{"compound": "delta-Ni2Al3", "system": "mercury-for-aluminum substitution (11-fold site), 1 out of 18", "method": "MS-PBEl", "remark": "doubtful: it includes the strain energy of another functional's geometry", "energy of substitution [eV]": 1.40}
{"compound": "trirutile Ta2NiO6", "system": "germanium-for-nickel substitution, 1 out of 4", "method": "r²SCAN+rVV10", "energy of substitution [eV]": 1.47}
{"compound": "intermetallic Ir4PtAl5", "space_group": "P4/mmm, tetragonal", "system": "germanium-for-aluminum substitution (next to 8 Ir), 1 out of 20", "method": "r2SCAN meta-GGA", "D(E) averaged from about 0.4 eV below to about 0.4 eV above E_F [states/eV per atom]": 0.208}
{"compound": "MnCu2SiSe4", "space_group": "I-42m, tetragonal", "system": "antimony-for-silicon substitution, 1 out of 4", "method": "r2SCAN meta-GGA", "lattice parameter a [Å]": 5.675, "cell length c [Å]": 11.06, "average distance from the dopant site to its 4 nearest neighbors [Å]": 2.650, "lattice volume change on a per-atom basis [%]": 2.823}
{"compound": "BiSb2GaSe6", "system": "neutral vacant antimony site (5-fold site) in a sheet, relative to the pure elements, supercell of 20 atoms", "method": "DFT (PBEsol)", "defect formation enthalpy ΔH_f [eV]": 1.29}
{"compound": "Ti5Te4", "space_group": "I4/m", "system": "Co substituting for Ti (12-fold site), 20% Co", "method": "DFT (PBEsol)", "D(E) averaged from about 0.4 eV below to about 0.4 eV above E_F [states/eV per atom]": 0.787, "DOS spin polarization near E_F [%]": -13.36, "net spin magnetisation per cell [μ_B]": 0.945, "highest spin magnetic moment among all atomic sites [μ_B]": 1.064}
{"compound": "intermetallic HfNb2Mo(110) slab", "space_group": "P4/mmm, tetragonal", "system": "6.8 Å thick layer", "method": "TM", "D(E) averaged from about 0.2 eV below to about 0.2 eV above E_F [states/eV per atom]": 1.161}
{"compound": "rubidium barium cadmium selenide (Rb2BaCd2Se4)", "space_group": "C2/m, monoclinic", "method": "AK13", "remark": "doubtful", "harmonic mean of the directional hole effective masses [m_0]": 1.598}
{"compound": "AuPO4", "space_group": "C2/c, monoclinic", "system": "germanium-for-gold substitution, 1 out of 6", "method": "r2SCAN meta-GGA", "remark": "doubtful", "theoretical width of the largest electronic gap close to E_F [eV]": 1.500}
{"compound": "FeCoNi3", "space_group": "Cmcm", "method": "r2SCAN meta-GGA", "magnetization M [μB per atom]": 1.38}
{"compound": "titanium molybdenum aluminum carbide (Ti3Mo2Al2C3)", "space_group": "R3m, rhombohedral", "system": "neutral vacant aluminum site (next to 6 Al and 6 Ti), 40-atom supercell", "method": "GAM", "D(E) averaged from about 0.4 eV below to about 0.4 eV above E_F [states/eV per atom]": 0.558}
{"compound": "intermetallic CaIr2Al9", "space_group": "P6/mmm, hexagonal", "system": "copper-for-iridium substitution, 25% Cu doping", "method": "r2SCAN meta-GGA", "D(E) averaged from about 0.4 eV below to about 0.4 eV above E_F [states/eV per atom]": 0.243}
{"compound": "copper chromium tantalum sulfide (Cu2Cr3TaS8)", "space_group": "P2/m, monoclinic", "method": "N12", "remark": "not the ground state", "D(E) averaged from about 0.4 eV below to about 0.4 eV above E_F [states/eV per atom]": 0.264, "DOS spin polarization near E_F [%]": 34.96, "highest spin magnetic moment among all atomic sites [μ_B]": 2.722}
{"compound": "YScN2", "space_group": "C2", "system": "neutral Sc vacancy (site 3 of 3), 36-atom cell", "method": "r2SCAN meta-GGA", "mean outward relaxation of the nearest neighbours around the defect [Å]": 0.227, "greatest distance moved by any host atom [Å]": 0.258}
{"compound": "intermetallic TaRh7", "space_group": "Fm-3m, cubic", "system": "iron-for-rhodium substitution (next to 12 Rh), 1 out of 28", "method": "r2SCAN meta-GGA", "remark": "doubtful", "net spin magnetisation per cell [μ_B]": 0.600}
{"compound": "La2PtSe", "space_group": "R-3m", "method": "HSE06 hybrid DFT", "remark": "doubtful: it includes the strain energy of another functional's geometry", "ΔH_f [eV per atom]": -1.69}
{"compound": "MgIn2As2", "space_group": "P63/mmc", "system": "(11-20) surface, 8.1 Å film", "method": "HSE06 hybrid DFT", "CBM depth below vacuum [eV]": 4.00}
{"compound": "intermetallic Nb5VNi2", "space_group": "P-4m2, tetragonal", "method": "HSE06 hybrid DFT", "theoretical E_g [eV]": 0.00}
{"compound": "ZrSn4S10", "space_group": "C2/m", "method": "HSE06+D3(BJ)", "theoretical E_g [eV]": 1.67}
{"compound": "rubidium yttrium indium iodide (RbYIn2I6)", "space_group": "R3, rhombohedral", "method": "PET-MAD-S 1.6 (machine-learned potential)", "C44 [GPa]": 4.76, "Poisson's ratio (Hill)": 0.409, "v_L (polycrystal) [km/s]": 1.743, "speed of sound (shear waves, polycrystal) [km/s]": 0.684, "elastic Debye temperature θ_D [K]": 63.52}
{"compound": "intermetallic Ti2TaRu3", "space_group": "Cmmm, orthorhombic", "method": "PET-OMat-S (machine-learned potential)", "average volume per atom [A^3/atom]": 15.1}
{"compound": "ScTiO", "space_group": "P4/nmm", "method": "PBEsol+DMFT", "highest long-lived on-site d-electron moment in the paramagnetic (PM) phase [μ_B]": 0.216, "highest instantaneous on-site magnetic moment of the d electrons [μ_B]": 1.650}
{"compound": "intermetallic Pd4AgSn(100) slab", "space_group": "C2/m, monoclinic", "system": "12.6 Å thick layer", "method": "DFT (PBEsol)", "vacuum work function [eV]": 4.60}
{"compound": "Cd3Mg2S4Te", "space_group": "R3m, rhombohedral", "system": "neutral cadmium-on-magnesium antisite defect (next to 1 S and 3 Te), relative to the pure elements, supercell of 40 atoms", "method": "HSE06 hybrid DFT", "defect formation enthalpy ΔH_f [eV]": 1.14}